DFT results

With DFT-PBE, we obtain for Ga3AlAs2PSb (Pm) a theoretical band gap of 0.00 eV. Calculations on a (11-20)-oriented surface of titanium aluminum nitride (TiAlN2) (P3m1) (9.5 Å thick layer) with DFT (LDA) (remark: doubtful: it includes the strain energy of another functional's geometry) yield a surface energy of 1.95 J/m².